DFT results

harmonic transition-state theory on optB88-vdW//rev-vdW-DF2 run on dissociation of adsorbed CH3C(O)2CHC(CH3)O into adsorbed CH3C(O)2CHC(CH2)O and H on Mo(111) (remark: the same calculation in rev-vdW-DF2 missed its lab check on barriers) finished: log10 of the forward rate constant in s⁻¹ (200 °C) = 11.1, log10 of the forward rate constant in s⁻¹ (300 °C) = 11.3, log10 of the forward rate constant in s⁻¹ (400 °C) = 11.5, log10 of the backward rate constant in s⁻¹ (300 °C, per site at unit coverages) = 7.5
harmonic transition-state theory on RPBE//rev-vdW-DF2 run on decomposition of adsorbed Ru(C2H5)(CO) to adsorbed Ru(CO) and adsorbed C2H5 on the Ru(10-11) surface finished: log10 of the forward rate constant in s⁻¹ (200 °C) = 8.6, log10 of the forward rate constant in s⁻¹ (300 °C) = 9.3, log10 of the forward rate constant in s⁻¹ (400 °C) = 9.8, log10 of the backward rate constant in s⁻¹ (300 °C, per site at unit coverages) = 9.3
harmonic transition-state theory on r2SCAN+rVV10//rev-vdW-DF2 run on reaction Rh(CH3C(O)CHC(CH2)O)(acac)2* → Rh(acac)2* + CH3C(O)CHC(CH2)O* on Rh(111) precovered with 15.9 Si per nm², 1.57 nm² cell, acac: acetylacetonate (remark: the same calculation in rev-vdW-DF2 missed its lab check on clean surfaces' barriers; the saddle has no imaginary mode on a rigid slab; the saddle is mainly another motion than the bond's breaking; the slab's lower magnetic state isn't used) finished: log10 of the forward rate constant in s⁻¹ (200 °C) = 11.6, log10 of the forward rate constant in s⁻¹ (300 °C) = 11.8, log10 of the forward rate constant in s⁻¹ (400 °C) = 11.9, log10 of the backward rate constant in s⁻¹ (300 °C, per site at unit coverages) = -10.7
harmonic transition-state theory on rev-vdW-DF2 run on MoCl4* decomposition to MoCl3* + Cl* over Mo/N-terminated β-Mo2N(001) (remark: this method missed its lab check on barriers; it probably has a faster way to split) finished: log10 of the forward rate constant in s⁻¹ (200 °C) = 7.0, log10 of the forward rate constant in s⁻¹ (300 °C) = 8.0, log10 of the forward rate constant in s⁻¹ (400 °C) = 8.7, log10 of the backward rate constant in s⁻¹ (300 °C, per site at unit coverages) = 8.8, log10 of the reaction probability per collision from the gas (300 °C) = 0.0
harmonic transition-state theory on optB88-vdW//rev-vdW-DF2 run on elementary step SiI3CH2CHCH2* → SiI2CH2CHCH2* + I* on the Ni-terminated (100) surface of δ-Ni2Si (axes b < a < c) (remark: the same calculation in rev-vdW-DF2 missed its lab check on barriers) finished: log10 of the forward rate constant in s⁻¹ (200 °C) = 7.8, log10 of the forward rate constant in s⁻¹ (300 °C) = 8.7, log10 of the forward rate constant in s⁻¹ (400 °C) = 9.3, log10 of the backward rate constant in s⁻¹ (300 °C, per site at unit coverages) = -9.7, log10 of the reaction probability per collision from the gas (300 °C) = 0.0
harmonic transition-state theory on r2SCAN+rVV10//rev-vdW-DF2 run on reaction AlH(Me-amd)* → AlH* + Me-amd* on Al-terminated RuAl(100), Me-amd: N,N'-dimethylacetamidinate (remark: the same calculation in rev-vdW-DF2 missed its lab check on barriers) finished: log10 of the forward rate constant in s⁻¹ (200 °C) = 9.5, log10 of the forward rate constant in s⁻¹ (300 °C) = 10.1, log10 of the forward rate constant in s⁻¹ (400 °C) = 10.5, log10 of the backward rate constant in s⁻¹ (300 °C, per site at unit coverages) = 10.0
harmonic transition-state theory on optB88-vdW//rev-vdW-DF2 run on bond scission in (CH3)3CN* giving CH3C(CH2)(CH3)N* + H* on Si-terminated tetragonal MoSi2(112) after adsorption of an additional 16.9 Si atoms nm⁻², 1.24 nm² cell (remark: the same calculation in rev-vdW-DF2 missed its lab check on clean surfaces' barriers; the surface itself rearranges; the layer rearranges into a lower form than its reference; the layer has a lower arrangement that the search missed; counts from the reactant's rearranged layer) finished: log10 of the forward rate constant in s⁻¹ (200 °C) = -7.1, log10 of the forward rate constant in s⁻¹ (300 °C) = -3.7, log10 of the forward rate constant in s⁻¹ (400 °C) = -1.3, log10 of the backward rate constant in s⁻¹ (300 °C, per site at unit coverages) = -10.1
harmonic transition-state theory on r2SCAN+rVV10//rev-vdW-DF2 run on dissociation of adsorbed HfHNCl into adsorbed HfHN and Cl on the Hf/N-terminated HfN(100) surface (remark: the same calculation in rev-vdW-DF2 missed its lab check on barriers; the program warned about an electronic state) finished: log10 of the forward rate constant in s⁻¹ (200 °C) = 4.0, log10 of the forward rate constant in s⁻¹ (300 °C) = 5.5, log10 of the forward rate constant in s⁻¹ (400 °C) = 6.6, log10 of the backward rate constant in s⁻¹ (300 °C, per site at unit coverages) = 9.0
harmonic transition-state theory on RPBE//rev-vdW-DF2 run on the reaction CHCHCHCCCHO* → CCHCHCCCHO* + H* on Ir(211) finished: log10 of the forward rate constant in s⁻¹ (200 °C) = 5.8, log10 of the forward rate constant in s⁻¹ (300 °C) = 7.2, log10 of the forward rate constant in s⁻¹ (400 °C) = 8.1, log10 of the backward rate constant in s⁻¹ (300 °C, per site at unit coverages) = 6.7
harmonic transition-state theory on rev-vdW-DF2 run on dissociation of adsorbed PF3 into adsorbed PF2 and F on the Co/Si-terminated CoSi(100) surface (remark: this method missed its lab check on barriers) finished: log10 of the forward rate constant in s⁻¹ (200 °C) = 4.3, log10 of the forward rate constant in s⁻¹ (300 °C) = 5.8, log10 of the forward rate constant in s⁻¹ (400 °C) = 6.8, log10 of the backward rate constant in s⁻¹ (300 °C, per site at unit coverages) = 8.0, log10 of the reaction probability per collision from the gas (300 °C) = 0.0
harmonic transition-state theory on optB88-vdW//rev-vdW-DF2 run on CCO(ads) → CO(ads) + C(ads) on Co(0001) (remark: the same calculation in rev-vdW-DF2 missed its lab check on barriers) finished: log10 of the forward rate constant in s⁻¹ (200 °C) = 5.4, log10 of the forward rate constant in s⁻¹ (300 °C) = 6.6, log10 of the forward rate constant in s⁻¹ (400 °C) = 7.5, log10 of the backward rate constant in s⁻¹ (300 °C, per site at unit coverages) = 5.2
harmonic transition-state theory on r2SCAN+rVV10//rev-vdW-DF2 run on breakdown of CH2C already adsorbed on Al-terminated Al3Ta(110) into CH2* and adsorbed C (remark: the same calculation in rev-vdW-DF2 missed its lab check on barriers) finished: log10 of the forward rate constant in s⁻¹ (200 °C) = -6.2, log10 of the forward rate constant in s⁻¹ (300 °C) = -2.8, log10 of the forward rate constant in s⁻¹ (400 °C) = -0.4, log10 of the backward rate constant in s⁻¹ (300 °C, per site at unit coverages) = 5.3